First-principles data

When V(Si)^× (next to 9 Ba) in barium silicide (Ba5Si3) [P4/ncc, no. 130] (32-atom supercell, Si-rich conditions) is calculated with r²SCAN, the E_form is 1.76 eV.
We ran PET-OMat-S (machine-learned potential) on a neutral Se-on-Sb antisite (site 3 of 3) in GeBiSb3Se7 [P3m1] (36-atom cell, from the pure elements) (remark: doubtful: it includes the strain energy of another functional's geometry) and found that its E_form is 1.35 eV.